Within DFT-r2SCAN, Zr2SeS (space group P2_1/m) (remark: doubtful: it includes the strain energy of another functional's geometry) is found to have an energy relative to the Imma order of -14.68 meV/atom.